| crystal | case | theory | shortest distance from the molecule's O to the surface's Ti [Å] | height of the precursor's Ru above the undisturbed layer's top heavy atom [Å] | net Bader charge of the adsorbed molecule [e] |
|---|---|---|---|---|---|
| bare TiN(100) | tricarbonyl(trimethylenemethane)ruthenium adsorbed on a full inhibitor layer of diethyl sulfide (bound by Et2S → C2H5S* + C2H5*; 2.2 per nm²), 1.78 nm² cell | r2SCAN+rVV10 | 2.27 | 0.9 | -0.05 |